Q: What does rSCAN give for a neutral Ti antisite on the Hf site in rhombohedral ordered Hf0.5Ti0.5C (space group No. 166) (28-atom simulation cell)?
A: The density of states within about 0.4 eV of the Fermi level is 0.143 states/eV per atom.